1. clean Ru(0001) surface, (tert-butylimido)tris(dimethylamido)tantalum adsorbed on a full inhibitor layer of aniline (bound by aniline → C6H6N* + ½ H2; 1.9 per nm²), less one molecule per cell,, 1.57 nm² cell: r2SCAN+rVV10 shortest distance from the molecule's Ta to the surface's Ru 2.70 angstrom, precursor Ta height above the top non-hydrogen atom of the undisturbed layer 0.2 angstrom, total Bader charge of the adsorbed molecule -0.13 e